Computed values

| compound | symmetry | system | method | remark | result |
|---|---|---|---|---|---|
| shorted FeCAP made of (001)-oriented Pca21 HfO2 and Ag(111) electrodes | - | monodomain ferroelectric 8 cation layers thick, fcc Ag strained to be commensurate with it, sharp interfaces, zero of polarization at cubic fluorite | TASK on r2SCAN+rVV10 geometries | not checked against measurements | out-of-plane electric field in the film (negative if it opposes the polarization) -0.3 MV/cm |
| Zn-substituted rocksalt MgO (1 Zn_Mg per 16-f.u. cell) | - | Im3̄m symmetry, stress-free, pseudocubic axes sorted a ≤ b ≤ c | PBEsol on r2SCAN+rVV10 geometries | not checked against measurements | mean Born effective charge of Mg along a 1.98 e; mean Born effective charge of Mg along b 1.98 e; mean Born effective charge of Mg along c 1.98 e; mean Born effective charge of Zn along a 2.15 e; mean Born effective charge of Zn along b 2.15 e; mean Born effective charge of Zn along c 2.15 e |
| amorphous In-Ga-Zn-O (In:Ga:Zn = 5:1:6) | - | O atom (bonded to 2 In and 2 Zn at 1.99 to 2.31 Å), defect-free, melt-quenched sample 6 | r2SCAN with semicore states | such values missed their lab check; a learned potential made the glass | quadrupole coupling C_Q of ¹⁷O 5.89 MHz |
| H loss from adsorbed CH3CH2I to give CH2CH2I* and H* on Ir(111) after preadsorption of 1.9 C5H5 per nm² | - | 1.61 nm² surface supercell | RPBE//rev-vdW-DF2 | the layer has a lower arrangement that the search missed; the clean surface's cell may differ in width; further bonds break past the saddle | energy of the transition state less that on the clean surface, both relative to the gas 0.48 eV |
| MoOCl3 adsorbed on Mo(110) precovered with 8.0 Cl per nm² | - | 1.12 nm² cell | optB88-vdW//rev-vdW-DF2 | the same calculation in rev-vdW-DF2 missed its lab check on clean surfaces; the layer rearranges into a higher form than its reference, and a lower one may exist | adsorption energy (negative if bound) -0.93 eV |
| indium gallium zinc oxide | P2/m | lithium dopant on a zinc site neighboring a lithium dopant on a zinc site, no cation disorder, net spin moment 0 μB in charge state 0 and 1 μB in charge state -1, charge state -1 being a metastable configuration | r2SCAN | one vibration describes it poorly; less sure for a partly filled level; one charge would lose its carrier to a band; from an extrapolated curve; such values missed their lab check | Huang Rhys factor (charge 0, from the geometry of charge -1) 29; Huang Rhys factor (charge -1, from the geometry of charge 0) 94 |
| 4H-carborundum | P6_3mc | vanadium dopant on a silicon site neighboring a sulfur dopant on a carbon site, 4H polytype, charge +1, spin 1, on the quasi-cubic site of C and the quasi-cubic site of Si, about C3v symmetry, nucleus: Si with 3 C at 1.84 to 1.85 Å and 1 S at 2.18 Å, 3.73 Å from the atom with the most spin, mean of 3 alike | DD-PBE0 on HSE06 geometries | - | net spin on the atom (in its Voronoi cell) 0.011 electrons |
| one O atom on free-standing monolayer h-BN with a single B vacancy whose 3 rim atoms are replaced by O | - | - | r2SCAN+rVV10 | bonds of the sheet break open; changing places with one of the sheet's atoms may be far easier | zero-point correction to the barrier to pass through the sheet from where it lands 0.00 eV |
| O-vacancy defect near the interface of an amorphous La2O3 film on amorphous SiO2 | - | at a depth of 2.4 Å in amorphous La2O3 from interface 1, 3-fold coordinated by La | HSE06 | one site in one model; this method missed its lab check | effective correlation energy U (charge 0) 0.45 eV |
| clean β-Si3N4(0001) surface | - | C atom (bonded to 3 H and Si; one of 2 alike) of intact adsorbed SiMe2(NMe2)2, surface concentration Γ = 0.67 nm⁻² | HSE06 ΔSCF on r2SCAN+rVV10 geometries | its lab check passed, but had no case like this; the surface is metastable, as it has a lower form; at best metastable, as a reacted form is lower | core-level C 1s binding energy (from the vacuum level of the adsorbate-free surface, calibrated to one measured line) 290.34 eV |
| C-type yttrium sesquioxide | - | calcium dopant on an yttrium site neighboring an aluminum dopant on an yttrium site, defect charge -1, Y site with CN = 6, host d(Y–O) = 2.25–2.33 Å | r2SCAN | - | Bader charge of O (one atom 1.1 Å from the defect's centre) -1.58 e; Bader charge of O (mean over 2 atoms 2.7 Å from the defect's centre, the lower in value of 2 sorts there) -1.56 e; Bader charge of O (one atom 2.7 Å from the defect's centre, the higher in value of 2 sorts there) -1.46 e; Bader charge of O (mean over 2 atoms 3.0 Å from the defect's centre) -1.46 e; Bader charge of Y (one atom 3.0 Å from the defect's centre) 2.19 e; Bader charge of O (one atom 3.3 Å from the defect's centre) -1.43 e |
| monoclinic ZrO2 | P21/c | Al on Zr's site next to N on O's site, charge +1, spin 1/2, on the O site with 3 Zr at a mean 2.09 Å, about C1 symmetry, nucleus: Zr with 7 O at 2.01 to 2.36 Å, 3.28 Å from the atom with the most spin | HSE06 | this charge is never the stable one | quadrupole coupling eQVzz/h of ⁹¹Zr 34.8 MHz; field-gradient asymmetry η 0.53; net spin on the atom (in its Voronoi cell) 0.009 electrons; net s spin on the atom (in its PAW sphere) 0.001 electrons; net p spin on the atom (in its PAW sphere) 0.001 electrons; net d spin on the atom (in its PAW sphere) 0.005 electrons |
| α-cristobalite SiO2 cut along the (101) plane and hydroxylated to 4.9 Q³ Si–OH groups per nm² | - | etch step (*O)3Si(NH2) + HCl(g) → (*O)3SiCl + NH3(g) (HCl replacing NH2), 1.63 nm² supercell | HSE06-D3(BJ)//r2SCAN+rVV10 with a ωB97M-V cluster correction | not checked against measurements; a proton is already shared or passed in the adsorbed state | adsorption energy before reaction (negative if bound) -0.74 eV |
| clean Ti(0001) single-crystal surface | - | ordered monolayer of the amine C18H39N (R-NH2 → RNH2*, R = octadecyl), 4.49 molecules/nm², 1 per cell | BEEF-vdW on rev-vdW-DF2 geometries | not checked against measurements; r2SCAN+rVV10's magnetism here may be an artefact; without spin, though the layer may be magnetic | reaction energy per molecule (from the uncoated surface and the gas, negative if favourable) -1.94 eV |
| amorphous In-Ga-Zn oxide (In:Ga:Zn = 3:1:1) | - | Ga atom (bonded to 4 O and 1 H; to 6 O without the defect; 2.14 Å from the defect) at an O vacancy holding two H (charge 0; as two H on metals; the missing O was bonded to 1 In and 2 Ga; nearest metals Ga at 2.0 Å, Ga at 2.2 Å, In at 2.7 Å, In at 3.4 Å and In at 3.6 Å) | r2SCAN | such values missed their lab check; a learned potential made the glass | quadrupole coupling C_Q of ⁷¹Ga 30.7 MHz; field-gradient asymmetry η 0.28 |
| reaction Mo((CH3)3CN)(N(CH3)2)2* → Mo((CH3)3CN)(N(CH3)2)* + N(CH3)2* on Mo/N-terminated β-Mo2N(001) | - | - | harmonic transition-state theory on optB88-vdW//rev-vdW-DF2 | the same calculation in rev-vdW-DF2 missed its lab check on barriers; the program warned about an electronic state; only an estimate, as no saddle converged | log10 of the forward rate constant in s⁻¹ (200 °C) 8.4; log10 of the forward rate constant in s⁻¹ (300 °C) 9.2; log10 of the forward rate constant in s⁻¹ (400 °C) 9.7; log10 of the backward rate constant in s⁻¹ (300 °C, per site at unit coverages) 7.6 |
| aqueous-phase H3PO4 attack that cleaves the Zr–O bond of the Zr-silicate model cluster Zr(OSiH3)2(OH)-OSiH3 | - | plus 3 explicit H2O, etchant conc. 1 M, route beginning with attachment of the incoming group to the metal | LC-ωPBE-D3(BJ)/SMD//B3LYP-D4 | this method missed its lab check; in ωB97M-V/SMD it lies below a neighboring minimum, so is no barrier from that side; includes the metal's uptake of water; the metal may hold too few waters; forms with a further bridge, which can be much lower, were left out | Gibbs energy of the second transition state relative to the separated reactants (H transfer, 25 °C) -50.9 kJ/mol |
| the reaction Ni(CH2CHCH2)Cp(g) + SiCl4(g) + 3 H2(g) → NiSi(s) + CpH(g) + CH3CHCH2(g) + 4 HCl(g) | - | - | ωB97M(2) with measured sublimation enthalpies and rev-vdW-DF2's formation energy of the solid | the same calculation in ωB97M-V missed its lab check | reaction enthalpy at 298 K 2.36 eV |
| amorphous In-Ga-Zn oxide (In:Ga:Zn = 1:4:1) | - | In atom (bonded to 4 O at 2.00 to 2.09 Å), defect-free, quenched sample 6 | r2SCAN with semicore states | such values missed their lab check, which had only other elements; a learned potential made the glass | quadrupole coupling C_Q of ¹¹⁵In 206 MHz |
| SiH3(NMe2) adsorbed on bare diamond(100), with symmetric dimers (2×1) | - | coverage 0.99 per nm², reacted: split into SiH2 (on C), H (on C) and C2H6N (on C), 1 Si-H and 1 Si-N bonds opened | HSE06-D3//r2SCAN+rVV10 | the same calculation in r2SCAN+rVV10 missed its lab check; other products may be lower | reactive adsorption energy from the gas (negative if exothermic) -5.24 eV |
| amorphous In-Ga-Zn-O (In:Ga:Zn = 5:1:3) | - | O atom (bonded to 2 In and 1 Zn; to 2 In and 2 Zn without the defect; 2.73 Å from the defect) at an O vacancy holding one H (charge -1; as H on metal; the missing O was bonded to 1 In, 1 Ga and 1 Zn; nearest metals Zn at 1.5 Å, In at 2.1 Å, Ga at 2.5 Å, Zn at 3.3 Å and Zn at 3.4 Å) | r2SCAN | such values missed their lab check; a learned potential made the glass; it may ionize in a larger cell; metals trap two of the electrons, and in HSE06 such forms are almost never as stable as charge +1 | quadrupole coupling C_Q of ¹⁷O 5.85 MHz; field-gradient asymmetry η 0.44 |
| Cr adatom at a close-packed Rh(100) step | - | - | transition-state theory on RPBE with PBEsol's prefactor | the same calculation in r2SCAN+rVV10 missed its lab check on barriers; functionals disagree on its spin | rate per path of descending the step by a hop (25 °C) 0.00041 s⁻¹; rate per path of descending the step by a hop (100 °C) 0.68 s⁻¹; rate per path of descending the step by a hop (250 °C) 3200 s⁻¹; rate per path of descending the step by a hop (400 °C) 350000 s⁻¹ |
| LiNbO3 | R3c | cleavage on the (10-10) plane, LiNbO3-type structure, cut between atomic planes 1.13 Å apart, with O outermost on both sides | r2SCAN | not checked against measurements; a lower magnetic state may have been missed; a lower structure may be missing; may depend on the slab's thickness | relaxed work of separation (both faces together, in the 1×1 cell) 2.39 J/m² |
| freestanding polar orthorhombic (Pmn2_1) HfO2 (011) slab with 5 cation layers | - | indexed on a 3.4 × 5.1 × 3.8 Å cell, at -3% biaxial strain, bare, faces named by its polarization as cut | r2SCAN+rVV10 | not checked against measurements; the film left that phase as it relaxed, and what it became depends on the search | mean bond length of O bound to 2 cations (at the polarization's positive face) 1.97 Å; mean Bader charge of O bound to 2 cations (at the polarization's positive face) -1.22 e; mean bond length of O bound to 3 cations (at the polarization's positive face) 2.10 Å; mean Bader charge of O bound to 3 cations (at the polarization's positive face) -1.32 e; mean bond length of O bound to 4 cations (at the polarization's positive face) 2.17 Å; mean Bader charge of O bound to 4 cations (at the polarization's positive face) -1.35 e |